Calculated properties

HSE06 run on Cs2Li2O4Ti (No. 2) finished: formation energy = -2.29 eV/atom
r2SCAN run on Hf2N5Ti2Zr (No. 139) finished: formation energy = -1.88 eV/atom
r2SCAN run on SnGe2N2 (Cmc21) finished: formation energy = -0.01 eV/atom
r2SCAN+U run on CoCs4O6Ti (No. 12) finished: formation energy = -1.99 eV/atom
r2SCAN run on CHf4N3 (No. 221) finished: formation energy = -1.73 eV/atom
r2SCAN run on B6TaV3 (No. 38) finished: formation energy = -0.81 eV/atom
r2SCAN run on GdO3Ta (No. 4) finished: formation energy = -3.23 eV/atom
r2SCAN run on O6RbRe2 (No. 227) finished: formation energy = -1.82 eV/atom
HSE06 run on Al10Cs2Ge9HfO40Tl8 (No. 1) finished: formation energy = -2.16 eV/atom
r2SCAN run on Al19N18Sc (No. 156) finished: formation energy = -1.52 eV/atom
r2SCANh run on Ag2GeTe3 (No. 36) finished: formation energy = -0.12 eV/atom
r2SCAN run on Al6BrFNa4O24Si6Tl4 (No. 195) finished: formation energy = -2.75 eV/atom
HSE06 run on Mn3O8Ta (No. 1) finished: formation energy = -2.03 eV/atom
r2SCAN+U run on HgMn2NiO6 (No. 12) finished: formation energy = -1.45 eV/atom
r2SCAN run on Mg3N2 (No. 166) finished: formation energy = -0.65 eV/atom [experimental value: Mg3N2 (Ia-3): formation enthalpy -463.2 kJ/mol (298 K)]
r2SCAN+rVV10 run on As2BrGa2H (No. 160) finished: formation energy = -0.43 eV/atom
r2SCAN run on KBa5Ru2H12OF (P4/m) finished: formation energy = -1.01 eV/atom
r2SCAN+rVV10 run on S2Sb2Se (No. 166) finished: formation energy = -0.23 eV/atom
r2SCAN+rVV10 run on BiO6PbYZr (No. 13) finished: formation energy = -2.67 eV/atom
r2SCAN+rVV10 run on PbSn5O12 (Cmmm) finished: formation energy = -1.79 eV/atom
LDA run on AgLu2Si3 (No. 44) finished: formation energy = -0.59 eV/atom
PBEsol run on Cd2Zr (No. 139) finished: formation energy = -0.16 eV/atom
LDA run on Cu3In (No. 194) finished: formation energy = -0.01 eV/atom
r2SCAN run on InMg2N4Sb (No. 121) finished: formation energy = -0.42 eV/atom